Calculations on Pd substituting for Ga in wurtzite GaN (No. 186) (charge -1, spin 1, about Cs symmetry, nucleus: Ga with 4 N at 1.91 to 1.97 Å, 3.2 Å from the atom with the most spin, mean of 2 alike) with HSE06 hybrid DFT (remark: the isotropic part lacks core polarization) yield an isotropic ⁶⁹Ga hyperfine coupling a of -14.5 MHz and an axial ⁶⁹Ga hyperfine coupling b (A∥ = a + 2b) of -0.54 MHz. Calculations on a complex of Ti substituting for Ga and Al substituting for Ga in monoclinic Ga<sub>2</sub>O<sub>3</sub> (charge 0, spin 1/2, on the Ga site with 6 O at a mean 2.00 Å and the Ga site with 6 O at a mean 2.00 Å, about C1 symmetry, nucleus: Ga with 4 O at 1.82 to 1.86 Å, 3.33 Å from the atom with the most spin) with PBEsol on HSE06 geometries (remark: rough, as it's sensitive to the k-mesh; the isotropic part lacks core polarization) yield an isotropic ⁶⁹Ga hyperfine coupling a of 16.2 MHz and an axial ⁶⁹Ga hyperfine coupling b (A∥ = a + 2b) of 0.90 MHz.